* Si(111)-2×2 with adatoms plus rest atoms, clean, surface Si atom (bonded to 2 Si, and to O of the adsorbate; 0.3 Å above the adsorbate-free surface's top heavy atom) beside intact adsorbed acetic acid, adsorbed at a surface density of 0.65 × 10¹⁴ per cm²: HSE06 ΔSCF on r²SCAN+rVV10 geometries (remark: the real surface's full reconstruction is left out; at best metastable, as a reacted form is lower; a bond of the surface opens) Si 2p3/2 binding energy (referenced to the vacuum level of the adsorbate-free surface, calibrated to one measured line) 104.72 eV, silicon 2p3/2 core-electron binding energy shift (ΔCEBE) from the same level in the substrate 0.62 eV
* amorphous Si3N4 with 4.3 F and 4.3 NH per nm², surface Si atom (bonded to 3 N, and to O of the adsorbate; 3.8 Å below the adsorbate-free surface's top heavy atom; one of 2 alike) beside adsorbed atomic O, coverage 0.86 per nm²: r²SCAN ΔSCF on r²SCAN+rVV10 geometries (remark: its lab check passed, but had no case like this; one small patch, and a learned potential made the glass; the surface is metastable, as it has a lower form; a bond of the surface opens) Si 2p3/2 binding energy (referenced to the vacuum level of the adsorbate-free surface, calibrated to one measured line) 106.85 eV, silicon 2p3/2 core-electron binding energy shift (ΔCEBE) from the same level in the substrate -0.17 eV, Si 2p3/2 XPS shift due to initial-state effects, measured from the substrate's own peak -0.37 eV, final-state (screening) contribution to the Si 2p3/2 binding energy shift from the substrate line 0.20 eV